Calculated properties

Formula & Symmetry & Theory & Remark & Result \\
\hline
CaCu2Sn2 & I4/mmm & DFT (PBEsol) & - & electronic density of states near the Fermi level (within about 0.2 eV) 0.332 states/eV per atom; energy relative to the C2/m phase 53.11 meV per atom \\
Ag4Pb & C2/m & optB86b-vdW & doubtful: the cells may differ in a second way, such as a distortion that only some of them made, so their differences needn't come from the stated change & electronic density of states near the Fermi level (within about 0.2 eV) 0.261 states/eV per atom \\
In4N2AsSb & P-4m2 & SCAN & - & electronic density of states near the Fermi level (within about 0.2 eV) 0.237 states/eV per atom \\
LaCo6As2 & P4/mmm & BEEF-vdW & - & electronic density of states near the Fermi level (within about 0.2 eV) 0.966 states/eV per atom; degree of spin polarisation around EF -58.27 %; largest single-site spin moment (m_max) 1.921 Bohr magnetons \\